Simulation summary

a shorted capacitor of wurtzite Al0.67Sc0.33N (0001) between Mo(110) electrodes, 8 cation planes thick, ordered alloy with zigzag chains of the rarer cation, bcc Mo strained to fit the film, abrupt single-domain model, polarized from bottom to top, with one N vacancy in the layer of cation plane 5 from the bottom, one per 83 Å², neutral cell, planes counted from the interface that the polarization points away from by r2SCAN+rVV10 (remark: not checked against measurements) → out-of-plane polar cation–anion displacement in cation layer 7 0.55 Å, out-of-plane polar cation–anion displacement in cation layer 8 0.58 Å
capacitor at V = 0 (film: wurtzite Al0.75Y0.25N (0001), both electrodes: ZrN (111) with Zr termination), 8 cation planes thick, ordered alloy with zigzag chains of the rarer cation, rock-salt ZrN strained to fit the film, abrupt single-domain model, planes counted from the interface that the polarization points away from by r2SCAN+rVV10 (remark: not checked against measurements) → out-of-plane polar cation–anion displacement in cation layer 7 0.62 Å, out-of-plane polar cation–anion displacement in cation layer 8 0.60 Å
a shorted capacitor of wurtzite Zn0.67Mg0.33O (0001) between Ti-ended TiB2(0001) electrodes, 8 cation planes thick, ordered alloy with zigzag chains of the rarer cation, AlB2-type TiB2 strained to fit the film, single domain, planes counted from the interface that the polarization points away from by r2SCAN+rVV10 (remark: not checked against measurements; the electrode is strained by up to 7.3%; an interface reacted) → out-of-plane polar cation–anion displacement in cation layer 7 0.70 Å, out-of-plane polar cation–anion displacement in cation layer 8 -1.47 Å
a shorted capacitor of wurtzite Ga0.67Sc0.33N (0001) between Al-ended IrAl(001) electrodes, 8 cation planes thick, ordered alloy with zigzag chains of the rarer cation, CsCl-type IrAl strained to fit the film, abrupt single-domain model, planes counted from the interface that the polarization points away from by r2SCAN+rVV10 (remark: not checked against measurements) → out-of-plane polar cation–anion displacement in cation layer 7 0.61 Å, out-of-plane polar cation–anion displacement in cation layer 8 0.65 Å
shorted capacitor of wurtzite Al0.67Sc0.33N (0001) on Pt(111) and under Hf-ended HfN(111), 8 cation planes thick, ordered alloy with zigzag chains of the rarer cation, fcc Pt and rock-salt HfN strained to fit the film, abrupt single-domain model, polarized toward the top interface, planes counted from the interface that the polarization points away from by r2SCAN+rVV10 (remark: not checked against measurements) → out-of-plane polar cation–anion displacement in cation layer 7 0.45 Å, out-of-plane polar cation–anion displacement in cation layer 8 0.41 Å
shorted BaTiO3-based FeCAP (P4mm phase, (001) orientation) with Pt(001) electrodes, 17 cation planes thick, ending in TiO2, fcc Pt strained to fit the film, abrupt single-domain model, with Sn in place of all the outermost cations at its top interface, polarized toward the top interface, reached by spontaneous reversal from the opposite polarity, planes counted from the interface that the polarization points away from by r2SCAN+rVV10 (remark: not checked against measurements) → out-of-plane polar cation–anion displacement in cation layer 7 0.18 Å, out-of-plane polar cation–anion displacement in cation layer 8 0.18 Å, out-of-plane polar cation–anion displacement in cation layer 9 0.18 Å, out-of-plane polar cation–anion displacement in cation layer 10 0.18 Å, out-of-plane polar cation–anion displacement in cation layer 11 0.18 Å, out-of-plane polar cation–anion displacement in cation layer 12 0.18 Å
a shorted capacitor of tetragonal (P4mm) PbZr0.5Ti0.5O3 (001) between Ir-ended IrAl(001) electrodes, 17 cation planes thick, ending in PbO, ordered alloy, CsCl-type IrAl strained to fit the film, abrupt single-domain model, planes counted from the interface that the polarization points away from by r2SCAN+rVV10 (remark: not checked against measurements; the electrode is strained by up to 5.7%) → out-of-plane polar cation–anion displacement in cation layer 7 0.49 Å, out-of-plane polar cation–anion displacement in cation layer 8 0.37 Å, out-of-plane polar cation–anion displacement in cation layer 9 0.49 Å, out-of-plane polar cation–anion displacement in cation layer 10 0.37 Å, out-of-plane polar cation–anion displacement in cation layer 11 0.49 Å, out-of-plane polar cation–anion displacement in cation layer 12 0.36 Å
wurtzite Ga0.67Sc0.33N(0001) thin film sandwiched between CoAl(110) electrodes under short-circuit conditions, 8 cation planes thick, ordered alloy with zigzag chains of the rarer cation, CsCl-type CoAl strained to fit the film, abrupt single-domain model, planes counted from the interface that the polarization points away from by r2SCAN+rVV10 (remark: not checked against measurements; the electrode is strained by up to 6.6%) → out-of-plane polar cation–anion displacement in cation layer 7 0.59 Å, out-of-plane polar cation–anion displacement in cation layer 8 0.65 Å